{"formula": "m-hafnia", "case": "H_i–Sc_Hf center, net spin 1 μB at charge -1 and 0 μB at charge -2", "xc": "r2SCAN", "remark": "one charge is never the lowest (negative U); the pair isn't bound at some charges; one vibration describes it poorly; such barriers missed their lab check, and real ones can be far lower", "classical electron trapping barrier from configuration-coordinate potential energy curves, defect charge -1 before capture [eV]": 0.28}
{"formula": "β-silicon nitride", "case": "Re_Si, net spin 0 μB at charge -3 and 1 μB at charge -4", "xc": "DD-r2SCAN", "remark": "one charge is never the lowest (negative U); an unsure charge correction; such barriers missed their lab check, and real ones can be far lower", "classical electron trapping barrier from configuration-coordinate potential energy curves, defect charge -3 before capture [eV]": 0.03, "electron capture barrier from Marcus theory (initial charge state -3) [eV]": 0.01}
{"formula": "wurtzite AlN", "sg": "P63mc", "case": "Be on Al's site next to a vacancy of Al, net spin 1 μB at charge +1 and 0 μB at charge 0, in a metastable form at charge 0", "xc": "HISS", "remark": "the same atoms are lower as another defect; from an extrapolated curve; such barriers missed their lab check, and real ones can be far lower", "height of the crossing point above the initial-state minimum in the configuration coordinate diagram, hole capture at q = 0 [eV]": 0.46}
{"formula": "α-aluminum oxide", "sg": "R-3c", "case": "Ir_i, net spin 0 μB at charge +1 and 1 μB at charge 0", "xc": "r2SCAN", "remark": "one charge is never the lowest (negative U); from an extrapolated curve; such barriers missed their lab check, and real ones can be far lower", "classical electron trapping barrier from configuration-coordinate potential energy curves, defect charge +1 before capture [eV]": 0.04}
{"formula": "zinc-blende Si0.5Ge0.5", "case": "Co_Si, an ordered alloy, net spin 1 μB at charge 0 and 2 μB at charge -1", "xc": "r2SCAN", "remark": "may be a broken-symmetry spin state; from an extrapolated curve; such barriers missed their lab check, and real ones can be far lower", "classical electron trapping barrier from configuration-coordinate potential energy curves, defect charge 0 before capture [eV]": 0.74}
{"formula": "ZnO (zinc(II) oxide)", "case": "Pd_Zn, net spin 3 μB at charge +1 and 2 μB at charge 0", "xc": "HISS", "remark": "from an extrapolated curve; such barriers missed their lab check, and real ones can be far lower", "classical electron trapping barrier from configuration-coordinate potential energy curves, defect charge +1 before capture [eV]": 0.39}
{"formula": "InGaZnO4 (IGZO)", "sg": "P2/m", "case": "Re_Ga, with its cations ordered, net spin 1 μB at charge +3 and 2 μB at charge +2", "xc": "r2SCAN", "remark": "from an extrapolated curve; such barriers missed their lab check, and real ones can be far lower", "classical electron trapping barrier from configuration-coordinate potential energy curves, defect charge +3 before capture [eV]": 0.05}
{"formula": "Si (silicon)", "case": "B_i, net spin 1 μB at charge 0 and 0 μB at charge -1", "xc": "HISS", "remark": "one charge is never the lowest (negative U); such barriers missed their lab check, and real ones can be far lower", "classical electron trapping barrier from configuration-coordinate potential energy curves, defect charge 0 before capture [eV]": 0.02, "electron capture barrier from Marcus theory (initial charge state 0) [eV]": 0.01, "Marcus barrier height for hole trapping at the defect with charge -1 [eV]": 0.47}